HfO2(001) (monoclinic, aminated, 3.8 bridging NH2 + 3.8 bridging OH per nm²), Hf atom (in Cl3Hf; bonded to 3 Cl, and to N and 2 O of the surface) of the adsorbed product of the step N-H* + HfCl4 → N-HfCl3* + HCl, 0.95 nm⁻² coverage by HSE06 ΔSCF on r2SCAN+rVV10 geometries (remark: its lab check passed, but had no case like this; the surface is metastable, as it has a lower form; the product may have lower forms; less sure for a transition metal in a compound) => core-level Hf 4f7/2 binding-energy shift (relative to the substrate's own line) 0.18 eV